Calculated properties

| crystal | space group | case | method | softest optical mode frequency at q = 0 (negative if unstable) [cm⁻¹] |
|---|---|---|---|---|
| PbBaCs2I6 | P4/mmm | - | MACE-MPA-0+D3(BJ) (machine-learned potential) | -29.93 |
| Rb3Sb | Fm-3m | at 2 GPa | PET-OMat-S+D3(BJ) (machine-learned potential) | 64.50 |
| HfTiN2 | Pmmn | - | DFT-PBE | 146.8 |
| AlScInN3 | P3m1 | - | PET-MAD-S 1.6 (machine-learned potential) | 62.74 |